Simulation summary

bare, unpassivated (-111) surface of the monoclinic polymorph of HfO2, surface Hf atom (bonded to 6 O and H, and to C of the adsorbate; 0.8 Å below the adsorbate-free surface's top heavy atom) beside intact adsorbed GaEt3, θ = 0.76 nm⁻²
functional: r2SCAN+rVV10
shortest Hf–O bond length: 2.03 Å
longest Hf–O bond length: 2.26 Å
bond distance R(Hf–H): 2.35 Å
length of the Hf-C bond to the adsorbed species: 2.78 Å